Simulation summary

Crystal; Space group; System; Theory; Remark; Surface energy γ [J/m^2]
MnCo4(110); I4/m; 3.9 Å film; r2SCAN+rVV10; -; 2.72
MoCuAl4(101); P4/mmm; 13.5 Å film; PBEsol; doubtful: the cells may differ in a second way, such as a distortion that only some of them made, so their differences needn't come from the stated change; 0.97
PrAgSb2(100); P4/nmm; 4.3 Å film; MACE-MPA-0 (machine-learned potential); -; 0.71
In5N2As2Sb(11-20); R3m; 4.0 Å film; PBEsol; -; 0.26
ScTiPd2(110); P4/mmm; 4.5 Å film; PBEsol; -; 1.46
TiAl3N4(100); I4/mmm; 8.2 Å film; PET-OMAD-S (machine-learned potential); -; 1.34
Ni2PtF8; C2/m; (001) surface, 4.2 Å film; PBEsol; not the ground state; 0.14
FrLuS2(11-20); R-3m; 7.9 Å film; HSE06; -; 0.44
Zr4NbN4(100); I4/m; 7.1 Å film; PBEsol; -; 2.28
In2ZrTe3(010); C2/m; 19.2 Å film; vdW-DF-cx; doubtful: it includes the strain energy of another functional's geometry; 0.66
CaBiO2I; Cmcm; (110) surface, 20.9 Å film; PBEsol; -; 0.66
Pt4In(001); Imma; 13.9 Å film; SOGGA; doubtful: it includes the strain energy of another functional's geometry; 2.01
SrNiCu2(10-10); R-3m; 5.9 Å film; WC; -; 1.73
FePt3Ga(010); C2/c; 21.7 Å film; PBEsol; -; 2.18
Ti5Pd(100); Cmmm; 4.4 Å film; PET-OMAD-S (machine-learned potential); -; 1.77
Sr4Sb2N(100); I4/mmm; 12.6 Å film; PBEsol; -; 0.65
La2Cu2Ga(100); Immm; 4.3 Å film; r2SCAN+SOC; doubtful: it includes the strain energy of another functional's geometry; 1.03
V3Mo2Rh(101); P4/mmm; 11.5 Å film; BEEF-vdW; doubtful: it includes the strain energy of another functional's geometry; 2.82
CdZn2STe2(100); Imm2; 12.6 Å film; PBEsol; -; 0.27
FeIr5(010); Cm; 4.1 Å film; HSE12s; doubtful: it includes the strain energy of another functional's geometry; 2.88
Cs2RuO2Cl4(100); I4/mmm; 7.2 Å film; r²SCAN; -; 0.10
O'3-NaNiO2(100); C2/m; 5.0 Å film; r²SCAN; -; 1.25
EuCoO3(100); Pnma; 10.6 Å film; r²SCAN; doubtful: the cells may be in different spin or electronic states, so their differences needn't come from the stated change; 1.13
CsPbTlBr6(11-20); P312; 7.5 Å film; PBEsol; -; 0.07
Nb2Co(101); I4/mcm; 5.7 Å film; r2SCAN+rVV10; -; 3.01
Sc2Pt2Ga3Al; Cm; (010) surface, 4.2 Å film; SevenNet-0 (machine-learned potential); -; 1.21
Na3BrI2(100); Immm; 11.0 Å film; HSE06; -; 0.22
Zr6NO2(001); Pnnm; 4.9 Å film; r²SCAN; -; 1.75
NiGeO3(0001); R-3; 18.2 Å film; rigid-ion Morse (force field); -; 1.24
Ba2RhNi; R3m; (11-20) surface, 8.5 Å film; HISS; doubtful: it includes the strain energy of another functional's geometry; 0.31
Au3AgZn4; R-3m; (11-20) surface, 6.6 Å film; optPBE-vdW; doubtful: it includes the strain energy of another functional's geometry; 0.76
La3RhSe2; I4/mmm; (110) surface, 12.1 Å film; r²SCAN; -; 0.58